When InGa5BN7 (R3m, No. 160) is calculated with PET-OMAD-S (machine-learned potential), the E_form is -0.41 eV atom⁻¹.